DFT results

crystal, space group, method, formation energy per Li atom by the RPA [eV]
Li1 Rh1 Tl2, No. 225, derived from the RPA on formation and cohesion (on PBEsol's orbitals), -0.56
Li8 Si1 Sn1, No. 83, derived from the RPA on formation and cohesion (on r2SCAN's orbitals), -0.39
Li9Sn2Si, Pm, derived from the RPA on formation and cohesion (on PBEsol's orbitals), -0.49